Simulation summary

According to r2SCAN, Zr$_{3}$ScO in Pm$\bar{3}$m has a modulus of rigidity of 63 GPa and a Young modulus of 160 GPa.